First-principles data

Calculations on Si$_{6}$Ge$_{3}$CSn$_{2}$ (Cm) with DFT (PBE) yield a calculated band gap of 0.00 eV. Calculations on the (100) surface of NbWSi4 (Cmmm) (6.9 Å film) with r2SCAN meta-GGA yield a calculated band gap of 0.00 eV. With DFT (PBE), we obtain for the (10-11) surface of Mg (R-3m) (11.0 Å thick layer) a calculated band gap of 0.00 eV. In the lab, bulk Mg (hex, P63/mmc) shows a band gap of 0 eV (a metal, no gap). With DFT-LDA, we obtain for BiSb$_{3}$Se$_{4}$Te$_{2}$ (Pm) a calculated band gap of 0.17 eV.